Calculated properties

When elpasolite caesium lithium yttrium chloride [#225] (uniaxially strained by -2.4% along [001], zero transverse strain) is calculated with PBE, the ΔE vs. the undeformed cell is 1.830 meV per atom and the σ (uniaxial, tension positive) is -0.764 GPa.

When Fe$_3$CoPd$_4$Ni$_4$ [#25] (under biaxial strain of +0.8% in the (001) plane) is calculated with MACE-MPA-0 (machine-learned potential), the ΔE vs. the undeformed cell is 1.226 meV per atom and the average in-plane stress (tensile positive) is 1.867 GPa.

When Sn$_2$CGe [#160] (-1% uniaxial deformation along [1$\bar{1}$00]) is calculated with MACE-MPA-0 (machine-learned potential), the ΔE vs. the undeformed cell is 0.474 meV per atom and the σ (uniaxial, tension positive) is -0.684 GPa.

When K3CO3F [R-3c] (-1% biaxial strain in the (10-10) plane) is calculated with MACE-MPA-0 (machine-learned potential), the ΔE vs. the undeformed cell is 0.475 meV per atom and the average in-plane stress (tensile positive) is -0.458 GPa.

When ordered ZnSe$_{0.4}$Te$_{0.6}$ [#160] (under biaxial strain of -1.2% in the (0001) plane) is calculated with PBEsol, the ΔE vs. the undeformed cell is 2.828 meV per atom and the average in-plane stress (tensile positive) is -1.387 GPa.

When rutile titanium(IV) oxide [#136] (under biaxial strain of +1% in the (001) plane) is calculated with PET-OMat-S (machine-learned potential), the ΔE vs. the undeformed cell is 2.204 meV per atom and the average in-plane stress (tensile positive) is 3.267 GPa.

When ordered NiSi$_{0.25}$Ge$_{0.75}$ [#6] (+2% uniaxial deformation along [001]) is calculated with PET-OMat-S (machine-learned potential), the ΔE vs. the undeformed cell is 1.637 meV per atom and the σ (uniaxial, tension positive) is 1.935 GPa.

When TiNbC$_2$ [#166] (shear strain of +1.8% between the [1$\bar{1}$00] and [11$\bar{2}$0] directions) is calculated with PET-OMAD-S (machine-learned potential), the ΔE vs. the undeformed cell is 1.575 meV per atom and the shear stress τ is 2.713 GPa.

When μ-phase Ta$_7$Fe$_6$ (under biaxial strain of +1.6% in the (0001) plane) is calculated with EAM (force field), the ΔE vs. the undeformed cell is 7.319 meV per atom and the average in-plane stress (tensile positive) is 4.968 GPa.

We ran PET-OMat-S+D3(BJ) (machine-learned potential) on Ga$_2$AlPAs$_2$ [#44] (+1.2% uniaxial deformation along [001]) and found that its ΔE vs. the undeformed cell is 0.707 meV per atom and its σ (uniaxial, tension positive) is 0.896 GPa.

We ran CHGNet 0.3.0 (machine-learned potential) on LaScHf$_2$O$_7$ [#5] (-0.8% uniaxial deformation along [010]) and found that its ΔE vs. the undeformed cell is 0.166 meV per atom and its σ (uniaxial, tension positive) is -0.401 GPa.

We ran Stillinger-Weber (force field) on ordered Hg$_{0.25}$Zn$_{0.75}$Se$_{0.5}$Te$_{0.5}$ [#25] (+1% uniaxial deformation along [100]) and found that its ΔE vs. the undeformed cell is 0.521 meV per atom and its σ (uniaxial, tension positive) is 0.614 GPa.

We ran LDA on matlockite (PbFCl) (under biaxial strain of -2% in the (100) plane) and found that its ΔE vs. the undeformed cell is 4.437 meV per atom and its average in-plane stress (tensile positive) is -1.910 GPa.

When Pb5S4Se [C2/m] (-1.5% biaxial strain in the (001) plane) is calculated with LDA, the ΔE vs. the undeformed cell is 4.031 meV per atom and the average in-plane stress (tensile positive) is -1.718 GPa.

When ditantalum pentoxide (Ta$_2$O$_5$) [#8] (shear strain of +4.5% between the [010] and [001] directions) is calculated with MACE-MPA-0 (machine-learned potential), the ΔE vs. the undeformed cell is 4.132 meV per atom and the shear stress τ is 2.247 GPa.

We ran PET-OMat-S (machine-learned potential) on Fe$_6$PtNi$_5$ [#123] (+0.8% uniaxial deformation along [110]) and found that its ΔE vs. the undeformed cell is 0.305 meV per atom and its σ (uniaxial, tension positive) is 1.037 GPa.

When LaY [#156] (shear strain of +1.5% between the [1$\bar{1}$00] and [11$\bar{2}$0] directions) is calculated with MACE-MPA-0 (machine-learned potential), the ΔE vs. the undeformed cell is 0.470 meV per atom and the shear stress τ is 0.287 GPa.

We ran MACE-MPA-0+D3(BJ) (machine-learned potential) on ordered AlSe$_{0.75}$S$_{0.25}$ [#156] ((0001)-plane biaxial strain: +2.4%, cell clamped out of plane) and found that its ΔE vs. the undeformed cell is 10.03 meV per atom and its average in-plane stress (tensile positive) is 2.526 GPa.

When ordered NbAs$_{0.5}$P$_{0.5}$ [#44] (uniaxially strained by +3% along [010], zero transverse strain) is calculated with PET-OMAD-S (machine-learned potential), the ΔE vs. the undeformed cell is 11.82 meV per atom and the σ (uniaxial, tension positive) is 7.588 GPa.

When MgZnO2 [P3m1] (+3% biaxial strain in the (0001) plane, other dimensions held) is calculated with PBEsol, the ΔE vs. the undeformed cell is 19.00 meV per atom and the average in-plane stress (tensile positive) is 8.296 GPa.

We ran PET-OMat-S (machine-learned potential) on GaSc5N6 [P-6m2] (+1.5% uniaxial strain along [0001]) and found that its ΔE vs. the undeformed cell is 2.118 meV per atom and its σ (uniaxial, tension positive) is 3.347 GPa.

We ran GFN1-xTB (tight binding) on 2H-tungsten(IV) selenide (under biaxial strain of -0.8% in the (0001) plane) and found that its ΔE vs. the undeformed cell is 1.530 meV per atom and its average in-plane stress (tensile positive) is -1.646 GPa.

When ordered Ge$_{0.75}$Si$_{0.25}$O$_2$ [#71] (-2.4% uniaxial deformation along [100]) is calculated with PET-OMat-S+D3(BJ) (machine-learned potential), the ΔE vs. the undeformed cell is 7.683 meV per atom and the σ (uniaxial, tension positive) is -11.40 GPa.

We ran PET-MAD-S 1.6 (machine-learned potential) on ordered Hg$_{0.5}$Zn$_{0.5}$Te [#160] (under biaxial strain of -1.2% in the (0001) plane) and found that its ΔE vs. the undeformed cell is 2.375 meV per atom and its average in-plane stress (tensile positive) is -0.980 GPa.